Calculated properties

crystal  symmetry  system  method  remark  result
clean (110) surface of molybdenum  -  reaction SiH2(NEt2)2 → C8H21N2Si* + H* (by C-H scission; SiH2(NEt2)2 = bis(diethylamino)silane) at a full inhibitor layer of aniline (bound by aniline → C6H6N* + ½ H2; 2.6 per nm²), 1.54 nm² cell, gas at 10 Pa  transition-state theory on optB88-vdW//r²SCAN+rVV10  not checked against measurements; with estimated vibrations  log k (base 10, k in s⁻¹) for the surface reaction from the adsorbed state at 250 °C -13.9
single P dopant replacing a host atom 4.6 Å under the W(100) surface  -  -  rev-vdW-DF2  -  height of P relative to the top atomic plane of the clean surface -4.62 Å; shift of P from its lattice site 0.02 Å; d_min(P–W) 2.68 Å; net charge on phosphorus (Bader partitioning) -0.78 e; largest host-lattice atomic displacement u_max 0.04 Å
BO* + * → B* + O* on Si-terminated TaSi2(10-12), with * a surface site  -  -  optB88-vdW//rev-vdW-DF2  not checked against measurements; the surface itself rearranges  energy of reaction with all species adsorbed separately -0.74 eV
CuAl  C2/m  cobalt substituting for aluminum (CoAl), the 4i Al site whose nearest neighbor is Cu at 2.43 Å, cell with β = 125°  RPBE  not checked against measurements  relative formation energy of Co (most stable site = 0) under extreme Cu-rich conditions, at which a native defect forms at no energy cost 1.56 eV; relative formation energy of Co (most stable site = 0) under extreme Al-rich conditions, at which a native defect forms at no energy cost 2.36 eV; formation energy above that of the most favorable Co site, for chemical potentials at the middle of their allowed range 1.96 eV
amorphous phase of In-Ga-Zn-O with 3:1:2 cation stoichiometry  -  O atom (bonded to 1 In, 1 Ga and 2 Zn; 3.38 Å from the defect) at an O vacancy (charge 0; the missing O was bonded to 1 In, 1 Ga and 2 Zn; nearest metals Ga at 1.7 Å, Zn at 1.8 Å, Zn at 1.9 Å, In at 2.6 Å and Ga at 3.3 Å)  DFT (r2SCAN)  not checked against measurements; a learned potential made the glass; with the core hole its sign may differ  O 1s binding energy shift in the initial-state approximation, relative to the O mean in the pristine film 0.47 eV; initial-state chemical shift of the O 1s XPS binding energy from the same atom's defect-free value 0.01 eV
dissociation of an isolated CF3CH2OCF2CHF2 molecule into CHF2CF2OCHCF3 and H⁻ upon capture of a free electron  -  parent molecule: 1,1,2,2-tetrafluoroethyl 2,2,2-trifluoroethyl ether  PBE0-D3(BJ)//ωB97X-D3(BJ)  not checked against measurements  thermodynamic threshold (T = 0 K) 3.48 eV
MeCHO adsorbed on α-cristobalite SiO2(101) with 2.4 OSiMe3 and 2.4 OH per nm²  -  coverage 0.61 per nm², intact  rev-vdW-DF2//r²SCAN+rVV10  not checked against measurements; distant slab atoms move, so it may depend on the cell's size; one of several forms of this termination; at best metastable, as a reacted form is lower in r2SCAN+rVV10  adsorption energy E_ads (negative = exothermic) -0.63 eV
gaseous GeH3  -  name: germyl radical  binary-encounter-Bethe (BEB) theory on Hartree-Fock orbitals with an ωB97M-V threshold  not checked against measurements  total cross section for ionization by electron impact at 70 eV 4.96 Å²; total cross section for ionization by electron impact at 100 eV 4.52 Å²; total cross section for ionization by electron impact at 200 eV 3.26 Å²; total cross section for ionization by electron impact at 500 eV 1.77 Å²; total cross section for ionization by electron impact at 1000 eV 1.04 Å²